First-principles data

Within HSE06, tavorite FeLiSO4F (space group P-1, no. 2) (remark: doubtful) is found to have a calculated width of the largest electronic gap close to E_F of 4.145 eV.
Within PBEsol, Ga substituting for Hg (next to 4 Te) in CdHg2STe2 (space group Imm2) (1 in 10) is found to have a substitutional energy of 0.06 eV.
tetragonal V2AuCuAg4Te8 (space group I-4m2, no. 119) was studied in PBEsol+DMFT, where its calculated bandgap equals 0.25 eV.
Within PBEsol, a manganese dopant on a copper site (Mn_Cu) in monoclinic CuPd2La2 (space group C2/m, no. 12) (1 in 6) is found to have a substitutional energy of 0.81 eV.
A thallium dopant on a tin site (Tl_Sn) (site 1 of 5) in triclinic Sn5Ge2Si5 (space group P1, no. 1) (1 in 10) was studied in r2SCAN, where its substitutional energy equals 0.89 eV.
Within r²SCAN+SOC, trigonal Al2Ta5TiC4 (space group P3m1, no. 156) is found to have an electronic DOS in a window of about ±0.4 eV centered on the Fermi energy of 0.273 states/eV per atom.
Pt3Cu2In (space group Cmmm) was studied in BEEF-vdW (remark: doubtful: it includes the strain energy of another functional's geometry), where its formation energy equals -0.26 eV/atom.
tetragonal La4Mg3Ge(110) surface (space group P4/mmm, no. 123) (11.1 Å film) was studied in HSE06 (remark: doubtful: it includes the strain energy of another functional's geometry), where its E_surf equals 0.81 J/m2.